First-principles data

PET-MAD-S 1.6 (machine-learned potential) gives HgCd2Mg3S6 (P3m1, #156) a lowest optical-branch frequency at the BZ center (negative for an imaginary mode) of 25.12 1/cm, an average lattice thermal conductivity at 300 K of 5.021 W/m-K, a lattice contribution to the thermal conductivity normal to the c axis at 300 K of 6.807 W/m-K, a lattice contribution to the c-axis thermal conductivity at 300 K of 1.451 W/m-K and an average lattice thermal conductivity of the isotopically pure crystal at 300 K of 5.217 W/m-K.
DFT (PBEsol) gives γ-WO3 (remark: doubtful: the cells may differ in a second way, such as a distortion that only some of them made, so their differences needn't come from the stated change) a lowest optical-branch frequency at the BZ center (negative for an imaginary mode) of 27.11 1/cm.
DFT (PBEsol) gives stannite Cu2HgSnSe4 (I-42m) (+1.5% uniaxial strain along [110], other dimensions held) a lowest optical-branch frequency at the BZ center (negative for an imaginary mode) of 36.93 1/cm.
DFT (r2SCAN) predicts that MgBa2S2Cl2 (I4/mmm, #139) has a lowest optical-branch frequency at the BZ center (negative for an imaginary mode) of 49.79 1/cm, an ε∞ (isotropic average) of 3.727 and a zero-frequency electronic refractive index (directional average) of 1.931.
PET-OMat-S (machine-learned potential) gives Zr2N (I41/amd) (+4.5% biaxial strain in the (001) plane, other dimensions held) a lowest optical-branch frequency at the BZ center (negative for an imaginary mode) of 141.8 1/cm.
PET-MAD-S 1.6 (machine-learned potential) gives Ni2HfSi2 (I4/mmm, #139) (at 10 gigapascals) a lowest optical-branch frequency at the BZ center (negative for an imaginary mode) of 162.8 1/cm.
DFT (LDA) predicts that V3PtN (Pm-3m) has a lowest optical-branch frequency at the BZ center (negative for an imaginary mode) of 152.8 1/cm.
DFT (PBEsol) gives Y2PtN2 (I4/mmm) a lowest optical-branch frequency at the BZ center (negative for an imaginary mode) of 113.0 1/cm.
PET-OMat-S (machine-learned potential) gives AlYSn2 (I4/mmm) a lowest optical-branch frequency at the BZ center (negative for an imaginary mode) of 81.69 1/cm.
DFT (PBEsol) gives Fr2CsK3Cl6 (C2/m) (on the lattice of Fr2CsK3Br6) a lowest optical-branch frequency at the BZ center (negative for an imaginary mode) of 29.84 1/cm, an ε∞ (isotropic average) of 2.354 and a zero-frequency electronic refractive index (directional average) of 1.534.
DFT (r2SCAN) gives CdZnPb2Sb4 (I-4) a lowest optical-branch frequency at the BZ center (negative for an imaginary mode) of 33.31 1/cm.
DFT (PBEsol) predicts that Zn4Au2Pt3Rh3 (I4/mmm, #139) (uniaxially strained by -2.4% along [001]) has a lowest optical-branch frequency at the BZ center (negative for an imaginary mode) of 69.87 1/cm.
DFT (r2SCAN) gives MgSe (R3m) a lowest optical-branch frequency at the BZ center (negative for an imaginary mode) of 53.09 1/cm, an average lattice thermal conductivity at 300 K of 21.85 W/m-K, a lattice contribution to the thermal conductivity normal to the c axis at 300 K of 22.14 W/m-K, a lattice contribution to the c-axis thermal conductivity at 300 K of 21.27 W/m-K and an average lattice thermal conductivity of the isotopically pure crystal at 300 K of 24.15 W/m-K.
DFT (r2SCAN) predicts that Al2BaO4 (Ama2, #40) has a lowest optical-branch frequency at the BZ center (negative for an imaginary mode) of 35.12 1/cm, an ε∞ (isotropic average) of 2.869 and a zero-frequency electronic refractive index (directional average) of 1.694. As measured, Al2BaO4 (P63) has a refractive index of 1.683 (at 589 nm).
DFT (PBEsol) predicts that Ca3AlGa2Si2NbO14 (C2, #5) (uniaxially strained by +1% along [100]) has a lowest optical-branch frequency at the BZ center (negative for an imaginary mode) of 52.27 1/cm, an ε∞ (isotropic average) of 3.561 and a zero-frequency electronic refractive index (directional average) of 1.887.
rev-vdW-DF2 gives Pd2V (Immm, #71) a lowest optical-branch frequency at the BZ center (negative for an imaginary mode) of 135.2 1/cm.